Calculations on CuReO4 [No. 62] with r2SCAN yield a lowest antisite pair formation energy of 5.60 eV.
With r2SCAN, we obtain for SrCuAs [P63/mmc] (elements: metals) (remark: another defect is cheaper) a lowest antisite pair formation energy of 2.87 eV.
With r²SCAN+rVV10, we obtain for RbScTe2 [No. 166] (elements: metals) a lowest antisite pair formation energy of 3.71 eV.
With r2SCAN, we obtain for Fe4GaB4 [No. 71] (elements: metals) a lowest antisite pair formation energy of 1.62 eV.
With r²SCAN+rVV10, we obtain for BaTe2 [No. 140] (elements: metals) a lowest antisite pair formation energy of 3.44 eV.
With r2SCAN, we obtain for YMnSi [No. 129] (elements: metals) a lowest antisite pair formation energy of 2.83 eV.
Calculations on pre-perovskite PbTiO3 with HSE06 yield a lowest antisite pair formation energy of 1.82 eV.
Calculations on In4B9N13 [P-6m2] (elements: metals) with r2SCAN yield a lowest antisite pair formation energy of 4.62 eV.
Calculations on TiTcSi [No. 189] (elements: metals) with r2SCAN yield a lowest antisite pair formation energy of 2.12 eV.
With r²SCAN+U, we obtain for Na2Ni2Mo3O12 [No. 15] a lowest antisite pair formation energy of 0.66 eV.
Calculations on BaMg5Ge3 [No. 62] with r2SCAN yield a lowest antisite pair formation energy of 2.24 eV.
With r2SCAN, we obtain for CsCuHfSe3 [No. 63] (elements: metals) a lowest antisite pair formation energy of 1.98 eV.
Calculations on FeNiIn [No. 216] (elements: metals) with r2SCAN yield a lowest antisite pair formation energy of 0.36 eV.
Calculations on La4Bi2MgO4 [I4/mmm] (elements: metals) with r2SCAN yield a lowest antisite pair formation energy of 2.56 eV.
Calculations on Sr3MgOs2Si3 [No. 129] (elements: metals) with PBEsol yield a lowest antisite pair formation energy of 1.95 eV.
Calculations on K2HgTe [No. 225] (elements: metals) with r²SCAN+rVV10 yield a lowest antisite pair formation energy of 0.83 eV.